Calculated properties

HgPbSSe (space group P2/m), at 4.5 GPa by r2SCAN -> V/N 24 A^3/atom
TaCo₂ (space group No. 65) by v2-sregTM -> near-Fermi-level density of states (DOS, window half-width ≈ 0.2 eV) 0.541 states/eV per atom
In₄B₂P₃As₃ (space group No. 156) by r2SCAN -> mass per unit volume 4.966 g cm⁻³, nearest-neighbor distance averaged over all atoms 2.305 Å, cell length a 3.951 Å, length of lattice vector c 19.75 Å, mean distance between the boron site and the 4 closest atoms 2.258 Å
Sr₂IrPt₃Tl₄ (space group No. 115) by vdW-DF-C09 -> near-Fermi-level density of states (DOS, window half-width ≈ 0.2 eV) 0.445 states/eV per atom
MgCdS₂ (space group No. 123) by PBEsol -> V/N 19 A^3/atom
K₂AgRhCl₆ (space group No. 225) by OFR2 -> electron effective mass 0.44 m_e
C₄H₄FN₃O (space group No. 14), at 6 GPa by SCAN -> reciprocal of the direction-averaged inverse hole effective mass 3.728 m_e
wurtz-stannite MgCu₂SiS₄, -0.75% (100) biaxial strain by r2SCAN -> reciprocal of the direction-averaged inverse hole effective mass 0.901 m_e, energy difference ΔE with respect to the unstrained lattice 0.949 meV/atom, mean in-plane normal stress in the tension-positive convention -0.834 GPa
La₂AgPb (space group No. 225) by SG4 -> near-Fermi-level density of states (DOS, window half-width ≈ 0.2 eV) 1.032 states/eV per atom, average electron speed at the Fermi level 2.322 10⁵ m/s, shear modulus (VRH average) 14.92 GPa, polycrystalline Young's modulus (Hill) 41.09 GPa, elastic stiffness coefficient c11 65.76 GPa, elastic stiffness coefficient c12 51.00 GPa
Fe₂Ga₂O₅ (space group No. 164), FM state by r2SCAN-L -> near-Fermi-level density of states (DOS, window half-width ≈ 0.4 eV) 0.333 states/eV per atom, spin polarization near the Fermi level -89.15 %, highest spin magnetic moment among all atomic sites 3.659 μB
C₁₀H₁₀FeN₄O₁₀ (space group No. 2), at 1.5 GPa by B3LYP -> theoretical band gap 2.6 eV
HfZr4Zn5 (space group P4/mmm), -0.8% uniaxial strain along [100] by PET-OMat-S (machine-learned potential) -> energy difference ΔE with respect to the unstrained lattice 0.181 meV/atom, stress along the uniaxial loading direction (positive for tension) -0.397 GPa